[RPBE] W diffusion along the Σ11 (113)[1-10] symmetric tilt grain boundary in fcc Ir (remark: the same calculation in r2SCAN missed its lab check): energy of substitutional W above the most favourable W configuration there = 0.00 eV, energy difference between the substitutional W–vacancy pair on Ir sites and the most stable state of W there = 1.37 eV
[r²SCAN] GB diffusion of W in the Σ5 (210)[001] symmetric tilt GB of fcc Rh (remark: this method missed its lab check): energy of substitutional W above the most favourable W configuration there = 0.00 eV, energy difference between the substitutional W–vacancy pair on Rh sites and the most stable state of W there = 1.06 eV, W interstitial(cy) energy relative to the W ground-state configuration there = 1.17 eV
[r²SCAN] diffusion of tungsten along the Σ3 (112)[11̄0] symmetrical tilt grain boundary in body-centered cubic molybdenum (remark: this method missed its lab check): energy of substitutional W above the most favourable W configuration there = 0.00 eV, energy difference between the substitutional W–vacancy pair on Mo sites and the most stable state of W there = 2.69 eV